{"formula": "CaGeN2", "sg": "I-42d", "xc": "AMSET without the carriers' screening of phonons (r²SCAN's bands fitted to HSE06's, with spin-orbit coupling)", "electron mobility at 300 K (AMSET) [cm² V⁻¹ s⁻¹]": 109, "AMSET-calculated power factor (PF) at 300 K, maximised over electron concentration [μW/(cm K²)]": 1.7, "n-type Seebeck coefficient S (10¹⁹ cm⁻³, 300 K, AMSET) [uV/K]": -126, "peak n-type ZT at 300 K with an assumed lattice thermal conductivity": 0.05, "electron drift mobility along the second-best axis at T = 300 K from AMSET [cm² V⁻¹ s⁻¹]": 105, "polar optical phonon scattering rate of electrons in the pure crystal at 300 K [per ps]": 32.5}
{"formula": "HgBeSe2", "sg": "I-42d", "case": "temperature: 300, bands: hse06, carriers: electrons, doping: 19", "xc": "AMSET without the carriers' screening of phonons (r²SCAN's bands fitted to HSE06's, with spin-orbit coupling)", "electron mobility at 300 K (AMSET) [cm² V⁻¹ s⁻¹]": 157, "electron drift mobility along the second-best axis at T = 300 K from AMSET [cm² V⁻¹ s⁻¹]": 165, "polar optical phonon (POP) fraction of intrinsic electron scattering at 300 K [%]": 99, "polar optical phonon scattering rate of electrons in the pure crystal at 300 K [per ps]": 66.6, "electron mobility at n = 10¹⁹ cm⁻³ and 300 K (AMSET) [cm² V⁻¹ s⁻¹]": 120, "electrical conductivity at an electron concentration of 10¹⁹ cm⁻³ and 300 K (AMSET) [S/cm]": 193}
{"formula": "K2BeSnTe4", "sg": "I-42m", "xc": "AMSET without the carriers' screening of phonons (r²SCAN's bands fitted to HSE06's, with spin-orbit coupling)", "electron mobility at 300 K (AMSET) [cm² V⁻¹ s⁻¹]": 31, "AMSET-calculated power factor (PF) at 300 K, maximised over electron concentration [μW/(cm K²)]": 2.3, "n-type Seebeck coefficient S (10¹⁹ cm⁻³, 300 K, AMSET) [uV/K]": -220, "peak n-type ZT at 300 K with an assumed lattice thermal conductivity": 0.06, "electron drift mobility along the second-best axis at T = 300 K from AMSET [cm² V⁻¹ s⁻¹]": 38, "polar optical phonon scattering rate of electrons in the pure crystal at 300 K [per ps]": 104.2}
{"formula": "OsSbTe", "sg": "P21/c", "case": "temperature: 300, bands: hse06, carriers: electrons, doping: 19", "xc": "AMSET without the carriers' screening of phonons (r²SCAN's bands fitted to HSE06's, without spin-orbit coupling)", "electron mobility at 300 K (AMSET) [cm² V⁻¹ s⁻¹]": 19, "electron drift mobility along the second-best axis at T = 300 K from AMSET [cm² V⁻¹ s⁻¹]": 13, "polar optical phonon (POP) fraction of intrinsic electron scattering at 300 K [%]": 82, "polar optical phonon scattering rate of electrons in the pure crystal at 300 K [per ps]": 45.5, "electron mobility at n = 10¹⁹ cm⁻³ and 300 K (AMSET) [cm² V⁻¹ s⁻¹]": 15, "electrical conductivity at an electron concentration of 10¹⁹ cm⁻³ and 300 K (AMSET) [S/cm]": 24}
{"formula": "wurtzite-derived MgGeN2", "xc": "AMSET without the carriers' screening of phonons (r²SCAN's bands fitted to HSE06's, with spin-orbit coupling)", "electron mobility at 300 K (AMSET) [cm² V⁻¹ s⁻¹]": 634, "AMSET-calculated power factor (PF) at 300 K, maximised over electron concentration [μW/(cm K²)]": 4.5, "n-type Seebeck coefficient S (10¹⁹ cm⁻³, 300 K, AMSET) [uV/K]": -118, "peak n-type ZT at 300 K with an assumed lattice thermal conductivity": 0.13, "electron drift mobility along the second-best axis at T = 300 K from AMSET [cm² V⁻¹ s⁻¹]": 627, "polar optical phonon scattering rate of electrons in the pure crystal at 300 K [per ps]": 6.3}
{"formula": "Cd2Si2BiAs3", "sg": "C2", "xc": "AMSET without the carriers' screening of phonons (r²SCAN's bands fitted to HSE06's, with spin-orbit coupling)", "electron mobility at 300 K (AMSET) [cm² V⁻¹ s⁻¹]": 3424, "AMSET-calculated power factor (PF) at 300 K, maximised over electron concentration [μW/(cm K²)]": 8.0, "n-type Seebeck coefficient S (10¹⁹ cm⁻³, 300 K, AMSET) [uV/K]": -51, "peak n-type ZT at 300 K with an assumed lattice thermal conductivity": 0.21, "electron drift mobility along the second-best axis at T = 300 K from AMSET [cm² V⁻¹ s⁻¹]": 3442, "polar optical phonon scattering rate of electrons in the pure crystal at 300 K [per ps]": 7.5}
{"formula": "ordered Mg0.25Zn0.75Te", "sg": "I-42m", "case": "temperature: 300, bands: hse06, carriers: electrons, doping: 18", "xc": "AMSET without the carriers' screening of phonons (r²SCAN's bands fitted to HSE06's, with spin-orbit coupling)", "electron mobility at 300 K (AMSET) [cm² V⁻¹ s⁻¹]": 437, "electron drift mobility along the second-best axis at T = 300 K from AMSET [cm² V⁻¹ s⁻¹]": 435, "polar optical phonon (POP) fraction of intrinsic electron scattering at 300 K [%]": 97, "polar optical phonon scattering rate of electrons in the pure crystal at 300 K [per ps]": 26.6, "electron mobility at n = 10¹⁸ cm⁻³ and 300 K (AMSET) [cm² V⁻¹ s⁻¹]": 294, "AMSET-calculated conductivity σ at ne = 10¹⁸ cm⁻³ and 300 K [S/cm]": 47}
{"formula": "In2TeSe4", "sg": "C2/m", "case": "temperature: 300, bands: hse06, carriers: electrons, doping: 19", "xc": "AMSET without the carriers' screening of phonons (r²SCAN's bands fitted to HSE06's, with spin-orbit coupling)", "electron mobility at 300 K (AMSET) [cm² V⁻¹ s⁻¹]": 65, "electron drift mobility along the second-best axis at T = 300 K from AMSET [cm² V⁻¹ s⁻¹]": 44, "polar optical phonon (POP) fraction of intrinsic electron scattering at 300 K [%]": 98, "polar optical phonon scattering rate of electrons in the pure crystal at 300 K [per ps]": 105.9, "electron mobility at n = 10¹⁹ cm⁻³ and 300 K (AMSET) [cm² V⁻¹ s⁻¹]": 52, "electrical conductivity at an electron concentration of 10¹⁹ cm⁻³ and 300 K (AMSET) [S/cm]": 84}
{"formula": "BaHgO2", "sg": "R-3m", "case": "temperature: 300, bands: hse06, carriers: electrons, doping: 19", "xc": "AMSET (r²SCAN's bands fitted to HSE06's, without spin-orbit coupling)", "electron mobility at 300 K (AMSET) [cm² V⁻¹ s⁻¹]": 9, "electron drift mobility along the second-best axis at T = 300 K from AMSET [cm² V⁻¹ s⁻¹]": 11, "polar optical phonon (POP) fraction of intrinsic electron scattering at 300 K [%]": 96, "polar optical phonon scattering rate of electrons in the pure crystal at 300 K [per ps]": 224.6, "electron mobility at n = 10¹⁹ cm⁻³ and 300 K (AMSET) [cm² V⁻¹ s⁻¹]": 16, "electrical conductivity at an electron concentration of 10¹⁹ cm⁻³ and 300 K (AMSET) [S/cm]": 26}
{"formula": "Be4Te3Se", "sg": "P-43m", "case": "temperature: 300, bands: hse06, carriers: electrons, doping: 19", "xc": "AMSET without the carriers' screening of phonons (r²SCAN's bands fitted to HSE06's, with spin-orbit coupling)", "electron mobility at 300 K (AMSET) [cm² V⁻¹ s⁻¹]": 413, "electron drift mobility along the second-best axis at T = 300 K from AMSET [cm² V⁻¹ s⁻¹]": 413, "polar optical phonon (POP) fraction of intrinsic electron scattering at 300 K [%]": 80, "polar optical phonon scattering rate of electrons in the pure crystal at 300 K [per ps]": 8.1, "electron mobility at n = 10¹⁹ cm⁻³ and 300 K (AMSET) [cm² V⁻¹ s⁻¹]": 106, "electrical conductivity at an electron concentration of 10¹⁹ cm⁻³ and 300 K (AMSET) [S/cm]": 169}
{"formula": "chalcopyrite MgGeAs2", "xc": "AMSET without the carriers' screening of phonons (r²SCAN's bands fitted to HSE06's, with spin-orbit coupling)", "electron mobility at 300 K (AMSET) [cm² V⁻¹ s⁻¹]": 2753, "AMSET-calculated power factor (PF) at 300 K, maximised over electron concentration [μW/(cm K²)]": 7.6, "n-type Seebeck coefficient S (10¹⁹ cm⁻³, 300 K, AMSET) [uV/K]": -84, "peak n-type ZT at 300 K with an assumed lattice thermal conductivity": 0.20, "electron drift mobility along the second-best axis at T = 300 K from AMSET [cm² V⁻¹ s⁻¹]": 2389, "polar optical phonon scattering rate of electrons in the pure crystal at 300 K [per ps]": 4.9}
{"formula": "alpha-GeSe", "xc": "AMSET without the carriers' screening of phonons (r²SCAN's bands fitted to HSE06's, with spin-orbit coupling)", "electron mobility at 300 K (AMSET) [cm² V⁻¹ s⁻¹]": 120, "AMSET-calculated power factor (PF) at 300 K, maximised over electron concentration [μW/(cm K²)]": 34.9, "n-type Seebeck coefficient S (10¹⁹ cm⁻³, 300 K, AMSET) [uV/K]": -342, "peak n-type ZT at 300 K with an assumed lattice thermal conductivity": 0.67, "electron drift mobility along the second-best axis at T = 300 K from AMSET [cm² V⁻¹ s⁻¹]": 82, "polar optical phonon scattering rate of electrons in the pure crystal at 300 K [per ps]": 36.6}
{"formula": "ordered ZnSnAs0.5P1.5", "sg": "C2", "xc": "AMSET without the carriers' screening of phonons (r²SCAN's bands fitted to HSE06's, with spin-orbit coupling)", "electron mobility at 300 K (AMSET) [cm² V⁻¹ s⁻¹]": 4041, "n-type Seebeck coefficient S (10¹⁹ cm⁻³, 300 K, AMSET) [uV/K]": -74, "electron drift mobility along the second-best axis at T = 300 K from AMSET [cm² V⁻¹ s⁻¹]": 4197, "polar optical phonon scattering rate of electrons in the pure crystal at 300 K [per ps]": 3.9, "polar optical phonon (POP) fraction of intrinsic electron scattering at 300 K [%]": 93, "electrical conductivity at an electron concentration of 10¹⁹ cm⁻³ and 300 K (AMSET) [S/cm]": 1208}
{"formula": "stannite Cu2ZnGeS4", "sg": "I-42m", "case": "temperature: 300, bands: hse06, carriers: electrons, doping: 19", "xc": "AMSET without the carriers' screening of phonons (r²SCAN's bands fitted to HSE06's, with spin-orbit coupling)", "electron mobility at 300 K (AMSET) [cm² V⁻¹ s⁻¹]": 451, "electron drift mobility along the second-best axis at T = 300 K from AMSET [cm² V⁻¹ s⁻¹]": 451, "polar optical phonon (POP) fraction of intrinsic electron scattering at 300 K [%]": 94, "polar optical phonon scattering rate of electrons in the pure crystal at 300 K [per ps]": 16.3, "electron mobility at n = 10¹⁹ cm⁻³ and 300 K (AMSET) [cm² V⁻¹ s⁻¹]": 178, "electrical conductivity at an electron concentration of 10¹⁹ cm⁻³ and 300 K (AMSET) [S/cm]": 285}